Simulation summary

crystal  space group  case  functional  result  expt.
monoclinic CrTc2O2F7  C2/c, No. 15  -  HSE06  magnetic moment 0.00 μB per atom  -
trigonal Sr5O4  P-3m1, No. 164  -  r²SCAN  formation energy from the elements -2.60 eV per atom  -
monoclinic Ni2Pt3  C2/m, No. 12  -  r²SCAN  formation energy from the elements -0.09 eV per atom  -
monoclinic Hf6AlP2  C2/c, No. 15  -  r2SCAN+rVV10  magnetic moment 0.00 μB per atom  -
cubic TaTcOsGe  F-43m, No. 216  -  r2SCAN+rVV10  formation energy from the elements -0.33 eV per atom  -
cubic Fe2Al3Si  Fd-3m, No. 227  -  r²SCAN  crystal density 4.75 g cm⁻³; formation energy with respect to competing phases 8 meV/atom; cohesive energy of the solid 4.38 eV per atom; N(EF) 0.32 per eV per atom  -
Sb2SiS6  Fdd2  -  r²SCAN  calculated energy gap 2.40 eV  -
orthorhombic Mo5O12  Pbcn, No. 60  -  r2SCAN+U  crystal density 3.63 g cm⁻³; formation energy with respect to competing phases 4 meV/atom  -
monoclinic BiMnO3  Pc, No. 7  -  r2SCAN+U  atomic volume 12.4 Å3/atom  -
Y2Zr5O13  P1  -  r²SCAN  shear elastic modulus 96 GPa; elastic modulus 250 GPa  -
AgF2  Immm  -  r²SCAN  crystal density 5.76 g cm⁻³; cohesive energy of the solid 2.82 eV per atom  AgF2 (orthorhombic, Pbca): density = 5.942 g/cm³
trigonal CoHf2Se6  P-3m1, No. 164  -  optB86b-vdW  atomic volume 22.5 Å3/atom  -
tetragonal LaMn2Si2  I4/mmm, No. 139  double counting: fixed, kelvin: 600  r2SCAN+DMFT at 600 K with a fixed double counting  relative DMFT spectral weight of the magnetic ions at the poorer gap edge (taken as 0 for no gap or a gap set by a wide band) 0.00 %  -
rhombohedral FeGe2As  R3m, No. 160  -  r²SCAN  atomic volume 22.4 Å3/atom  -
V3NiSb5  P1  -  r2SCAN+rVV10  maximum on-site magnetic moment 2.15 Bohr magnetons; magnetic polarization J 0.00 T; Fermi-level spin polarization magnitude 0.00 %; E(lowest non-FM order) − E(FM) -191 meV per magnetic atom  -
orthorhombic Sr3Zn2O5  Cmcm, No. 63  -  r²SCAN  formation energy from the elements -2.36 eV per atom  -